Relaxed structures from a DFT study of Al substituting for Si at the coincidence interface of C54 TiSi2(001) with Ta-terminated WC-type TaN(0001)

They can include metastable forms and reference structures, such as a clean host or a free molecule. Learned potentials proposed many of the starting structures, and made any amorphous part.

A slab (AlN57Si83Ta76Ti42), relaxed in r2SCAN with the first 59 atoms held:
259
Lattice="11.873 4.1324 0 2.3153 12.3972 0 0 0 34.83" pbc="T T F"
N 11.844 4.145 13.745
N 8.96 4.377 13.738
N 6.085 4.59 13.733
N 10.556 6.762 13.746
N 7.686 6.989 13.722
N 4.837 7.207 13.717
N 1.982 7.398 13.747
N 12.201 9.172 13.735
N 6.466 9.595 13.705
N 3.54 9.807 13.711
N 9.671 14.342 13.713
N 4.454 2.196 13.775
N 1.575 2.393 13.783
N 3.201 4.788 13.755
N 9.325 9.377 13.777
N 10.945 11.767 13.788
N 8.063 11.978 13.762
N 5.159 12.203 13.761
N 12.563 14.166 13.763
Ta 7.452 3.585 15.12
Ta 4.952 8.907 15.101
Ta 4.6 3.892 15.247
Ta 1.677 4.059 15.21
Ta 11.893 5.793 15.221
Ta 8.993 6.063 15.205
Ta 6.201 6.26 15.228
Ta 3.402 6.442 15.21
Ta 10.73 8.451 15.205
Ta 7.803 8.623 15.22
Ta 2.095 9.028 15.248
Ta 12.369 10.837 15.216
Ta 6.556 11.261 15.179
Ta 3.634 11.432 15.209
Ta 11.091 13.462 15.218
Ta 8.157 13.649 15.183
Ta 2.965 1.464 15.34
Ta 9.436 11.041 15.331
Ta 12.641 15.888 15.252
Si 10.111 5.504 17.448
Si 2.297 7.098 17.423
Si 11.968 9.564 17.449
Si 7.32 9.838 17.435
Si 5.025 10.939 17.399
Si 9.688 13.972 17.405
Si 5.088 2.686 17.46
Si 5.08 5.472 17.479
Si 7.348 7.04 17.46
Si 12.4 7.008 17.458
Ti 7.539 4.386 17.619
Ti 4.884 8.118 17.614
Si 2.646 9.87 17.597
Si 12.076 15.005 17.581
Ti 2.792 4.176 17.679
Ti 9.619 8.371 17.657
Ti 11.904 12.332 17.666
Ti 2.766 12.532 17.655
Ti 7.364 12.45 17.655
Si 2.771 1.491 17.88
Si 9.625 11.016 17.877
Ta 2.973 1.469 6.51
Ta 7.47 3.642 6.503
Ta 4.588 3.86 6.507
Ta 1.707 4.078 6.51
Ta 11.966 5.819 6.509
Ta 9.086 6.036 6.504
Ta 6.204 6.253 6.501
Ta 3.323 6.47 6.504
Ta 10.701 8.429 6.508
Ta 7.821 8.647 6.503
Ta 4.939 8.864 6.5
Ta 2.058 9.081 6.504
Ta 12.316 10.82 6.508
Ta 9.436 11.039 6.509
Ta 6.555 11.258 6.506
Ta 3.674 11.475 6.505
Ta 11.05 13.43 6.507
Ta 8.169 13.648 6.508
Ta 12.666 15.823 6.506
N 4.471 2.192 7.983
N 1.591 2.411 7.985
N 11.849 4.152 7.981
N 8.969 4.368 7.977
N 6.086 4.585 7.976
N 3.206 4.802 7.981
N 10.585 6.762 7.981
N 7.704 6.979 7.975
N 4.822 7.195 7.974
N 1.941 7.413 7.979
N 12.2 9.153 7.983
N 9.32 9.373 7.981
N 6.439 9.59 7.975
N 3.556 9.807 7.976
N 10.934 11.763 7.983
N 8.055 11.981 7.982
N 5.172 12.2 7.981
N 12.549 14.155 7.979
N 9.668 14.371 7.98
Ta 2.971 1.469 9.411
Ta 7.468 3.642 9.397
Ta 4.586 3.859 9.404
Ta 1.707 4.077 9.408
Ta 11.964 5.819 9.407
Ta 9.084 6.036 9.399
Ta 6.204 6.253 9.395
Ta 3.322 6.469 9.399
Ta 10.7 8.429 9.405
Ta 7.821 8.647 9.398
Ta 4.939 8.864 9.392
Ta 2.058 9.08 9.4
Ta 12.316 10.82 9.406
Ta 9.436 11.039 9.409
Ta 6.554 11.258 9.401
Ta 3.672 11.475 9.401
Ta 11.05 13.429 9.404
Ta 8.168 13.647 9.404
Ta 12.665 15.823 9.402
N 4.823 7.195 10.845
N 6.442 9.592 10.847
N 3.555 9.808 10.849
N 4.466 2.191 10.867
N 1.59 2.409 10.869
N 11.846 4.152 10.86
N 8.968 4.368 10.852
N 6.084 4.584 10.852
N 3.205 4.799 10.859
N 10.582 6.762 10.859
N 7.703 6.98 10.851
N 1.944 7.412 10.858
N 12.2 9.154 10.862
N 9.322 9.376 10.861
N 10.935 11.761 10.864
N 8.057 11.98 10.861
N 5.171 12.204 10.863
N 12.551 14.155 10.859
N 9.668 14.368 10.854
Ta 2.965 1.468 12.334
Ta 7.467 3.639 12.291
Ta 4.583 3.855 12.313
Ta 1.704 4.075 12.317
Ta 11.957 5.819 12.316
Ta 9.082 6.037 12.303
Ta 6.2 6.252 12.294
Ta 3.327 6.464 12.304
Ta 10.699 8.433 12.312
Ta 7.825 8.654 12.299
Ta 4.942 8.866 12.281
Ta 2.059 9.081 12.308
Ta 12.321 10.821 12.314
Ta 9.443 11.039 12.332
Ta 6.557 11.261 12.303
Ta 3.67 11.477 12.304
Ta 11.054 13.424 12.311
Ta 8.168 13.643 12.307
Ta 12.662 15.821 12.311
Ti 3.797 6.254 19.621
Ti 8.615 6.256 19.616
Si 8.68 3.507 19.702
Si 6.187 4.849 19.684
Si 10.97 4.832 19.716
Si 1.41 4.879 19.695
Si 10.998 7.625 19.669
Si 6.232 7.663 19.695
Si 3.725 8.99 19.71
Ti 6.154 10.379 19.704
Si 13.296 11.805 19.724
Ti 8.56 14.518 19.71
Ti 1.458 2.142 19.803
Si 3.912 3.475 19.779
Si 8.49 9.03 19.771
Ti 10.948 10.357 19.796
Si 3.85 11.775 19.798
Si 8.532 11.792 19.831
Si 6.187 13.1 19.834
Si 10.86 13.12 19.802
Ti 13.296 14.515 19.778
Si 6.268 3.529 21.848
Si 3.791 4.883 21.834
Si 8.557 4.874 21.819
Ti 6.194 6.252 21.834
Ti 10.973 6.252 21.843
Si 3.849 7.628 21.839
Si 8.609 7.63 21.831
Si 1.455 0.719 21.899
Ti 3.857 2.123 21.917
Si 1.503 3.547 21.893
Ti 1.428 6.259 21.865
Si 6.122 8.974 21.868
Si 10.903 8.957 21.887
Ti 3.799 10.357 21.891
Ti 8.541 10.378 21.916
Si 6.2 11.743 21.919
Si 10.949 11.776 21.898
Si 13.271 13.123 21.891
Si 8.511 13.151 21.91
Ti 10.926 14.535 21.879
Si 13.323 15.909 21.885
Si 7.424 5.574 23.948
Si 0.302 1.452 23.993
Si 2.607 2.795 24.003
Si 7.363 2.791 23.965
Ti 5.018 4.186 23.975
Ti 9.772 4.185 23.992
Si 2.677 5.579 23.967
Si 4.982 6.941 24.001
Si 9.736 6.917 23.967
Ti 2.634 8.316 24.001
Ti 7.396 8.321 23.986
Ti 12.138 8.326 24.016
Si 5.039 9.711 24.04
Si 9.801 9.711 23.987
Si 2.573 11.058 23.992
Si 7.325 11.06 24.05
Si 12.098 11.077 24.025
Ti 4.97 12.442 24.03
Ti 9.732 12.45 24.013
Si 7.373 13.819 24.049
Si 12.14 13.827 24.018
Si 4.962 2.816 26.133
Ti 2.642 4.195 26.113
Ti 7.399 4.182 26.081
Si 5.091 5.56 26.12
Si 9.839 5.573 26.135
Si 2.654 6.907 26.11
Si 7.408 6.888 26.102
Si 12.085 6.927 26.149
Ti 9.771 8.319 26.098
Si 2.623 9.73 26.148
Si 9.745 11.047 26.129
Ti 2.576 12.446 26.108
Si 9.69 13.863 26.112
Si 12.03 15.205 26.136
Si 2.615 1.453 26.17
Ti 5.026 8.311 26.225
Si 7.428 9.677 26.151
Si 12.191 9.707 26.158
Si 4.929 11.078 26.197
Ti 7.325 12.443 26.246
Ti 12.118 12.456 26.214
Ti 3.922 6.254 28.237
Si 6.428 7.528 28.238
Ti 6.234 10.329 28.247
Si 10.688 13.245 28.243
Ti 1.379 2.219 28.311
Si 3.819 3.513 28.269
Si 8.536 3.54 28.277
Si 10.956 4.716 28.297
Si 6.25 4.828 28.265
Si 1.493 4.881 28.299
Ti 8.664 6.223 28.277
Si 1.659 7.5 28.255
Si 10.94 7.764 28.274
Si 8.605 8.968 28.299
Si 3.622 9.108 28.302
Ti 11.012 10.447 28.263
Si 8.723 11.661 28.259
Si 5.904 13.205 28.306
Ti 13.135 14.398 28.251
Ti 8.444 14.506 28.251
Al 3.742 11.73 28.443

A slab (AlN57Si83Ta76Ti42), relaxed in r2SCAN with the first 59 atoms held:
259
Lattice="11.873 4.1324 0 2.3153 12.3972 0 0 0 34.83" pbc="T T F"
N 11.844 4.145 13.745
N 8.96 4.377 13.738
N 6.085 4.59 13.733
N 10.556 6.762 13.746
N 7.686 6.989 13.722
N 4.837 7.207 13.717
N 1.982 7.398 13.747
N 12.201 9.172 13.735
N 6.466 9.595 13.705
N 3.54 9.807 13.711
N 9.671 14.342 13.713
N 4.454 2.196 13.775
N 1.575 2.393 13.783
N 3.201 4.788 13.755
N 9.325 9.377 13.777
N 10.945 11.767 13.788
N 8.063 11.978 13.762
N 5.159 12.203 13.761
N 12.563 14.166 13.763
Ta 7.452 3.585 15.12
Ta 4.952 8.907 15.101
Ta 4.6 3.892 15.247
Ta 1.677 4.059 15.21
Ta 11.893 5.793 15.221
Ta 8.993 6.063 15.205
Ta 6.201 6.26 15.228
Ta 3.402 6.442 15.21
Ta 10.73 8.451 15.205
Ta 7.803 8.623 15.22
Ta 2.095 9.028 15.248
Ta 12.369 10.837 15.216
Ta 6.556 11.261 15.179
Ta 3.634 11.432 15.209
Ta 11.091 13.462 15.218
Ta 8.157 13.649 15.183
Ta 2.965 1.464 15.34
Ta 9.436 11.041 15.331
Ta 12.641 15.888 15.252
Si 10.111 5.504 17.448
Si 2.297 7.098 17.423
Si 11.968 9.564 17.449
Si 7.32 9.838 17.435
Si 5.025 10.939 17.399
Si 9.688 13.972 17.405
Si 5.088 2.686 17.46
Si 5.08 5.472 17.479
Si 7.348 7.04 17.46
Si 12.4 7.008 17.458
Ti 7.539 4.386 17.619
Ti 4.884 8.118 17.614
Si 2.646 9.87 17.597
Si 12.076 15.005 17.581
Ti 2.792 4.176 17.679
Ti 9.619 8.371 17.657
Ti 11.904 12.332 17.666
Ti 2.766 12.532 17.655
Ti 7.364 12.45 17.655
Si 2.771 1.491 17.88
Si 9.625 11.016 17.877
Ta 2.973 1.469 6.51
Ta 7.47 3.642 6.503
Ta 4.588 3.86 6.507
Ta 1.707 4.078 6.51
Ta 11.966 5.819 6.509
Ta 9.086 6.036 6.504
Ta 6.204 6.253 6.501
Ta 3.323 6.47 6.504
Ta 10.701 8.429 6.508
Ta 7.821 8.647 6.503
Ta 4.939 8.864 6.5
Ta 2.058 9.081 6.504
Ta 12.316 10.82 6.508
Ta 9.436 11.039 6.509
Ta 6.555 11.258 6.506
Ta 3.674 11.475 6.505
Ta 11.05 13.43 6.507
Ta 8.169 13.648 6.508
Ta 12.666 15.823 6.506
N 4.471 2.192 7.983
N 1.591 2.411 7.985
N 11.849 4.152 7.981
N 8.969 4.368 7.977
N 6.086 4.585 7.976
N 3.206 4.802 7.981
N 10.585 6.762 7.981
N 7.704 6.979 7.975
N 4.822 7.195 7.974
N 1.941 7.413 7.979
N 12.2 9.153 7.983
N 9.32 9.373 7.981
N 6.439 9.59 7.975
N 3.556 9.807 7.976
N 10.934 11.763 7.983
N 8.055 11.981 7.982
N 5.172 12.2 7.981
N 12.549 14.155 7.979
N 9.668 14.371 7.98
Ta 2.971 1.469 9.411
Ta 7.468 3.642 9.397
Ta 4.586 3.859 9.404
Ta 1.706 4.077 9.408
Ta 11.964 5.819 9.407
Ta 9.084 6.036 9.399
Ta 6.204 6.253 9.395
Ta 3.322 6.469 9.399
Ta 10.7 8.429 9.405
Ta 7.821 8.647 9.398
Ta 4.939 8.864 9.392
Ta 2.058 9.08 9.4
Ta 12.316 10.82 9.406
Ta 9.436 11.039 9.409
Ta 6.554 11.258 9.401
Ta 3.672 11.475 9.401
Ta 11.05 13.429 9.404
Ta 8.168 13.647 9.404
Ta 12.665 15.823 9.402
N 4.823 7.195 10.845
N 6.442 9.592 10.847
N 3.555 9.808 10.849
N 4.466 2.191 10.867
N 1.59 2.409 10.869
N 11.846 4.152 10.86
N 8.968 4.368 10.852
N 6.084 4.584 10.852
N 3.205 4.799 10.859
N 10.582 6.762 10.859
N 7.703 6.98 10.851
N 1.944 7.412 10.858
N 12.2 9.154 10.862
N 9.322 9.376 10.861
N 10.935 11.761 10.864
N 8.057 11.98 10.861
N 5.171 12.204 10.863
N 12.551 14.155 10.859
N 9.668 14.368 10.854
Ta 2.965 1.468 12.334
Ta 7.467 3.639 12.291
Ta 4.583 3.855 12.313
Ta 1.704 4.075 12.317
Ta 11.957 5.819 12.316
Ta 9.082 6.037 12.303
Ta 6.2 6.252 12.294
Ta 3.327 6.464 12.304
Ta 10.699 8.433 12.312
Ta 7.825 8.654 12.299
Ta 4.942 8.866 12.281
Ta 2.059 9.081 12.308
Ta 12.321 10.821 12.314
Ta 9.443 11.039 12.332
Ta 6.557 11.261 12.303
Ta 3.67 11.477 12.304
Ta 11.054 13.424 12.311
Ta 8.168 13.643 12.307
Ta 12.662 15.821 12.311
Ti 3.792 6.25 19.617
Ti 8.613 6.255 19.62
Si 8.686 3.514 19.706
Si 6.183 4.848 19.688
Si 10.973 4.843 19.723
Si 1.405 4.875 19.695
Si 11 7.624 19.685
Si 6.229 7.655 19.692
Si 3.727 8.989 19.701
Ti 6.156 10.377 19.694
Si 13.292 11.803 19.722
Ti 8.566 14.522 19.714
Ti 1.461 2.15 19.804
Si 3.919 3.48 19.779
Si 8.489 9.025 19.772
Ti 10.942 10.354 19.802
Si 3.855 11.783 19.788
Si 8.532 11.797 19.831
Si 6.195 13.11 19.83
Si 10.865 13.124 19.804
Ti 13.3 14.521 19.776
Si 3.787 4.881 21.84
Si 8.552 4.876 21.838
Ti 6.204 6.247 21.839
Si 3.847 7.625 21.824
Si 8.615 7.625 21.842
Si 6.132 8.969 21.845
Si 1.451 0.728 21.893
Ti 3.85 2.131 21.915
Si 1.508 3.543 21.916
Si 6.273 3.532 21.866
Ti 1.433 6.253 21.86
Ti 10.975 6.25 21.875
Si 10.902 8.953 21.902
Ti 3.793 10.365 21.87
Ti 8.553 10.369 21.911
Si 6.198 11.742 21.889
Si 10.942 11.777 21.896
Si 13.269 13.123 21.876
Si 8.513 13.16 21.914
Ti 10.915 14.546 21.884
Si 13.32 15.913 21.887
Si 0.339 1.436 24.034
Si 2.61 2.802 24.042
Si 7.37 2.812 24.027
Ti 5.016 4.192 23.985
Ti 9.78 4.197 23.999
Si 2.658 5.564 24.002
Si 7.433 5.572 24
Si 4.967 6.921 23.953
Si 9.722 6.931 24.001
Ti 2.627 8.309 23.984
Ti 7.371 8.305 23.983
Ti 12.127 8.311 24.037
Si 5.026 9.709 23.972
Si 9.787 9.69 24.03
Si 2.574 11.062 23.999
Si 7.337 11.061 24.001
Si 12.088 11.052 23.983
Ti 4.987 12.436 23.982
Ti 9.73 12.451 24.018
Si 7.347 13.842 24.029
Si 12.139 13.834 23.976
Si 5.076 2.803 26.119
Si 5.007 5.592 26.108
Si 9.796 5.583 26.133
Si 2.555 6.948 26.132
Si 7.307 6.943 26.136
Ti 4.984 8.313 26.095
Si 2.684 9.703 26.127
Si 7.373 9.728 26.119
Si 12.093 9.731 26.137
Si 4.961 11.076 26.13
Ti 7.417 12.434 26.133
Ti 12.112 12.449 26.101
Si 12.109 15.16 26.107
Al 2.709 1.41 26.248
Ti 2.629 4.226 26.21
Ti 7.411 4.198 26.223
Si 12.173 6.899 26.177
Ti 9.729 8.305 26.201
Si 9.683 11.052 26.157
Ti 2.557 12.425 26.177
Si 9.802 13.828 26.156
Si 3.947 3.261 28.236
Ti 3.718 6.194 28.241
Ti 8.519 6.249 28.227
Si 8.359 9.028 28.245
Si 3.978 11.931 28.247
Ti 13.403 14.547 28.245
Si 8.804 3.363 28.262
Si 5.968 4.931 28.251
Si 10.811 4.928 28.286
Si 1.255 5.007 28.265
Si 6.122 7.617 28.298
Si 11.078 7.581 28.273
Si 3.809 8.872 28.286
Ti 6.125 10.363 28.292
Ti 10.872 10.404 28.293
Si 8.548 11.763 28.299
Si 13.272 11.841 28.297
Si 11.013 13.114 28.307
Ti 8.619 14.528 28.261
Ti 1.451 2.205 28.415
Si 6.333 13.027 28.419

A slab (AlN57Si83Ta76Ti42), relaxed in r2SCAN with the first 59 atoms held:
259
Lattice="11.873 4.1324 0 2.3153 12.3972 0 0 0 34.83" pbc="T T F"
N 11.844 4.145 13.745
N 8.96 4.377 13.738
N 6.085 4.59 13.733
N 10.556 6.762 13.746
N 7.686 6.989 13.722
N 4.837 7.207 13.717
N 1.982 7.398 13.747
N 12.201 9.172 13.735
N 6.466 9.595 13.705
N 3.54 9.807 13.711
N 9.671 14.342 13.713
N 4.454 2.196 13.775
N 1.575 2.393 13.783
N 3.201 4.788 13.755
N 9.325 9.377 13.777
N 10.945 11.767 13.788
N 8.063 11.978 13.762
N 5.159 12.203 13.761
N 12.563 14.166 13.763
Ta 7.452 3.585 15.12
Ta 4.952 8.907 15.101
Ta 4.6 3.892 15.247
Ta 1.677 4.059 15.21
Ta 11.893 5.793 15.221
Ta 8.993 6.063 15.205
Ta 6.201 6.26 15.228
Ta 3.402 6.442 15.21
Ta 10.73 8.451 15.205
Ta 7.803 8.623 15.22
Ta 2.095 9.028 15.248
Ta 12.369 10.837 15.216
Ta 6.556 11.261 15.179
Ta 3.634 11.432 15.209
Ta 11.091 13.462 15.218
Ta 8.157 13.649 15.183
Ta 2.965 1.464 15.34
Ta 9.436 11.041 15.331
Ta 12.641 15.888 15.252
Si 10.111 5.504 17.448
Si 2.297 7.098 17.423
Si 11.968 9.564 17.449
Si 7.32 9.838 17.435
Si 5.025 10.939 17.399
Si 9.688 13.972 17.405
Si 5.088 2.686 17.46
Si 5.08 5.472 17.479
Si 7.348 7.04 17.46
Si 12.4 7.008 17.458
Ti 7.539 4.386 17.619
Ti 4.884 8.118 17.614
Si 2.646 9.87 17.597
Si 12.076 15.005 17.581
Ti 2.792 4.176 17.679
Ti 9.619 8.371 17.657
Ti 11.904 12.332 17.666
Ti 2.766 12.532 17.655
Ti 7.364 12.45 17.655
Si 2.771 1.491 17.88
Si 9.625 11.016 17.877
Ta 2.973 1.469 6.51
Ta 7.47 3.642 6.503
Ta 4.588 3.86 6.507
Ta 1.707 4.078 6.51
Ta 11.966 5.819 6.509
Ta 9.086 6.036 6.504
Ta 6.204 6.253 6.501
Ta 3.323 6.47 6.504
Ta 10.701 8.429 6.508
Ta 7.821 8.647 6.503
Ta 4.939 8.864 6.5
Ta 2.058 9.081 6.504
Ta 12.316 10.82 6.508
Ta 9.436 11.039 6.509
Ta 6.555 11.258 6.506
Ta 3.674 11.475 6.506
Ta 11.05 13.43 6.507
Ta 8.169 13.648 6.508
Ta 12.666 15.823 6.506
N 4.471 2.192 7.983
N 1.591 2.411 7.985
N 11.849 4.152 7.981
N 8.969 4.368 7.977
N 6.086 4.585 7.976
N 3.206 4.802 7.981
N 10.585 6.762 7.981
N 7.704 6.979 7.975
N 4.822 7.195 7.974
N 1.941 7.413 7.979
N 12.2 9.153 7.983
N 9.32 9.373 7.981
N 6.439 9.59 7.975
N 3.556 9.807 7.976
N 10.934 11.763 7.983
N 8.055 11.981 7.982
N 5.172 12.2 7.981
N 12.549 14.155 7.98
N 9.668 14.371 7.98
Ta 2.971 1.469 9.411
Ta 7.468 3.642 9.397
Ta 4.586 3.859 9.404
Ta 1.707 4.077 9.408
Ta 11.964 5.819 9.407
Ta 9.084 6.036 9.399
Ta 6.204 6.253 9.395
Ta 3.322 6.469 9.399
Ta 10.7 8.429 9.405
Ta 7.821 8.647 9.398
Ta 4.939 8.864 9.392
Ta 2.058 9.08 9.4
Ta 12.316 10.82 9.406
Ta 9.436 11.039 9.409
Ta 6.554 11.258 9.401
Ta 3.672 11.475 9.402
Ta 11.05 13.429 9.404
Ta 8.168 13.647 9.404
Ta 12.665 15.823 9.402
N 4.823 7.195 10.845
N 6.442 9.592 10.847
N 3.555 9.808 10.849
N 4.466 2.191 10.867
N 1.59 2.409 10.869
N 11.846 4.152 10.86
N 8.968 4.368 10.852
N 6.084 4.584 10.852
N 3.205 4.799 10.859
N 10.582 6.762 10.859
N 7.703 6.98 10.851
N 1.944 7.412 10.858
N 12.2 9.154 10.862
N 9.322 9.376 10.861
N 10.935 11.761 10.865
N 8.057 11.98 10.861
N 5.171 12.204 10.863
N 12.551 14.155 10.859
N 9.668 14.368 10.855
Ta 2.965 1.468 12.335
Ta 7.467 3.639 12.291
Ta 4.583 3.855 12.313
Ta 1.704 4.075 12.317
Ta 11.957 5.819 12.316
Ta 9.082 6.037 12.303
Ta 6.2 6.252 12.294
Ta 3.327 6.464 12.304
Ta 10.699 8.433 12.312
Ta 7.825 8.654 12.299
Ta 4.942 8.866 12.281
Ta 2.059 9.081 12.308
Ta 12.321 10.821 12.314
Ta 9.443 11.039 12.332
Ta 6.557 11.261 12.303
Ta 3.67 11.477 12.304
Ta 11.054 13.424 12.311
Ta 8.168 13.643 12.307
Ta 12.662 15.821 12.311
Ti 3.794 6.251 19.62
Ti 8.612 6.255 19.617
Si 8.683 3.509 19.705
Si 6.184 4.846 19.682
Si 10.969 4.833 19.722
Si 1.407 4.877 19.693
Si 10.997 7.622 19.674
Si 6.229 7.661 19.69
Si 3.728 8.993 19.707
Ti 6.155 10.38 19.7
Si 13.297 11.805 19.725
Ti 8.562 14.52 19.71
Ti 1.457 2.141 19.804
Si 3.913 3.475 19.78
Si 8.492 9.03 19.769
Ti 10.947 10.357 19.796
Si 3.853 11.778 19.797
Si 8.532 11.795 19.828
Si 6.189 13.104 19.834
Si 10.862 13.124 19.803
Ti 13.299 14.518 19.781
Si 3.787 4.88 21.836
Si 8.553 4.875 21.824
Ti 6.199 6.246 21.826
Si 3.845 7.628 21.828
Si 8.606 7.629 21.828
Si 6.127 8.973 21.85
Si 1.449 0.721 21.908
Ti 3.854 2.124 21.92
Si 1.503 3.544 21.895
Si 6.268 3.529 21.853
Ti 10.976 6.248 21.857
Ti 1.43 6.255 21.866
Si 10.901 8.955 21.882
Ti 3.788 10.366 21.888
Ti 8.54 10.38 21.909
Si 6.194 11.744 21.91
Si 10.948 11.776 21.894
Si 13.268 13.123 21.892
Si 8.514 13.153 21.907
Ti 10.925 14.539 21.887
Si 13.329 15.907 21.899
Si 0.301 1.433 24.032
Si 2.593 2.796 24.008
Si 7.362 2.802 23.985
Ti 5.013 4.179 23.978
Ti 9.763 4.187 23.992
Si 2.665 5.567 23.989
Si 7.421 5.579 23.973
Si 4.976 6.923 23.953
Si 9.729 6.925 23.957
Ti 2.638 8.315 23.998
Ti 7.381 8.316 23.983
Ti 12.129 8.316 24.009
Si 5.031 9.709 23.984
Si 9.795 9.707 23.978
Si 2.573 11.06 24.044
Si 7.334 11.066 24.041
Si 12.1 11.079 24.013
Ti 4.978 12.446 24.028
Ti 9.739 12.453 24.01
Si 7.381 13.82 24.032
Si 12.151 13.835 24.009
Si 2.652 1.46 26.141
Si 4.986 2.8 26.127
Ti 7.396 4.184 26.138
Si 5.042 5.585 26.099
Si 9.747 5.605 26.105
Si 2.643 6.929 26.141
Si 7.314 6.932 26.132
Ti 5.022 8.31 26.089
Ti 9.752 8.313 26.089
Si 7.443 9.689 26.145
Si 12.158 9.717 26.128
Si 9.755 11.036 26.115
Si 9.751 13.847 26.122
Si 12.082 15.204 26.122
Ti 2.629 4.182 26.157
Si 12.073 6.951 26.151
Si 2.68 9.676 26.17
Si 4.995 11.02 26.158
Ti 7.358 12.45 26.22
Ti 2.594 12.456 26.24
Ti 12.14 12.459 26.201
Ti 1.38 2.125 28.245
Si 1.344 4.892 28.249
Si 6.106 4.866 28.207
Si 10.75 5.004 28.245
Si 8.757 11.696 28.237
Ti 8.512 14.496 28.239
Ti 13.284 14.558 28.23
Si 3.905 3.433 28.262
Si 8.689 3.47 28.262
Ti 3.832 6.143 28.279
Ti 8.491 6.256 28.264
Si 1.651 7.606 28.27
Si 6.158 7.728 28.295
Si 10.89 7.699 28.296
Si 8.629 8.937 28.285
Ti 10.988 10.413 28.27
Ti 6.337 10.457 28.273
Si 3.99 11.622 28.307
Si 5.959 13.237 28.288
Si 10.787 13.216 28.253
Al 3.867 9.001 28.427
